DFT results

We ran OFR2 on Ti4AuAsN2 [P-6m2] (remark: doubtful: it includes the strain energy of another functional's geometry) and found that its formation energy is -1.33 eV/atom. We ran DFT (PBEsol) on AlB4Sb5 [R3m] and found that its bulk modulus is 84 GPa. We ran PET-OMAD-S (machine-learned potential) on NiPd3O4 [Fmmm] and found that its bulk modulus is 176 GPa. We ran ωB97X on CsKRb2Na4Te4 [I4mm] and found that its calculated smallest direct gap is 6.797 eV. We ran B3LYP on In3GaAlN5 [R3m] ((10-10) plane strained biaxially by -1.5%) and found that its volume is 13.7 Å³/atom. We ran HSE06 hybrid DFT on pyrite FeS2 (under an applied pressure of 10 GPa) and found that its calculated smallest direct gap is 2.135 eV. When AlGa3AsSb3 [Pmm2] is calculated with DFT (PBEsol), the formation energy is -0.16 eV/atom. When Mg2Ge4S3Se3 [Cm] is calculated with HISS, the mean electron effective mass is 0.25 m_e. We ran DFT (PBEsol) on zinc-blende BeS [F-43m] (-1% biaxial strain in the (111) plane) and found that its energy relative to the unstrained cell is 2.339 meV/atom and its mean in-plane stress, positive in tension is -2.420 GPa. We ran DFT (PBEsol) on AuCu3 [I4/mmm] and found that its resistivity from phonons at 300 K (in the basal plane) is 2.757 μΩ cm, its resistivity from phonons at 300 K (along c) is 2.273 μΩ cm, its electron-phonon coupling constant λ is 0.143 and its electrons' mean free path at 300 K is 33.01 nm. Experiment gives AuCu3 (Pm-3m) a resistivity of 4.27 μΩ cm (293 K, atomically ordered). Experiment gives AuCu3 (ordered L1_2, Pm-3m) a resistivity of 2.9 μΩ cm (298 K, phonon part only, residual resistivity subtracted). Experiment gives AuCu3 (ordered, Pm-3m) an electron–phonon coupling constant of 0.13 (4.2 K, ordered (annealed) alloy, point-contact lambda derived from spectra, point-contact spectroscopy). When KLaO2 [R-3m] is calculated with DFT (PBEsol), the lattice constant a is 3.690 Å, the lattice constant c is 18.53 Å, the density is 4.789 g/cm³ and the mean distance to the nearest neighbour is 2.543 Å. When KLaO2 (R-3m) is measured, a = 3.7, c = 18.71 Å (α-NaFeO2 type, X-ray powder diffraction) and the density is 4.72 g/cm³ (α-NaFeO2 type, X-ray density). We ran r2SCAN meta-GGA on RbNaLiAs [R3m] and found that its volume is 30.5 Å³/atom. When BaBi2S4 [R-3m] is calculated with rVV10, the volume is 28.5 Å³/atom. We ran DFT (PBEsol) on RbNaZrF6 [P312] and found that its mean electron effective mass is 1.03 m_e. We ran HSE06 hybrid DFT on Cs2HfBr2I4 [C2/m] (on the lattice of Tl2HfBr2I4) and found that its calculated band gap is 3.10 eV. We ran MACE-MPA-0 (machine-learned potential) on Ca3MnC4 [C2/m] and found that its bulk modulus is 60 GPa. We ran HSE06 hybrid DFT on LuInGa2N4 [P3m1] (on the lattice of ScInGa2N4) and found that its calculated band gap is 2.08 eV. When SrZnSi [P63/mmc] is calculated with r²SCAN-L, the density of states within about 0.2 eV of the Fermi level is 0.184 states/eV per atom. When InMoO4F [C2/m] is calculated with WC (remark: doubtful: it includes the strain energy of another functional's geometry), the formation energy is -1.98 eV/atom. When Cs2Li2SeTe [P4mm] is calculated with SevenNet-0 (machine-learned potential), the volume is 32.7 Å³/atom. We ran r²SCAN+rVV10 on Fe2RuCo3Ga6 [C2/m] (remark: doubtful) and found that its density of states within about 0.4 eV of the Fermi level is 0.446 states/eV per atom, its spin polarisation near the Fermi level is -17.60 % and its largest spin moment on one atom is 2.273 μB. When Rh3Cu6InSn2 [C2/m] is calculated with DFT (PBEsol) (remark: without LO-TO splitting), the highest zone-center phonon frequency is 238 cm-1. We ran TM on WTaGeSi3 [Amm2] and found that its density of states within about 0.2 eV of the Fermi level is 0.241 states/eV per atom. When LuTaO4 [P2/c] is calculated with optB88-vdW, the calculated smallest direct gap is 4.412 eV.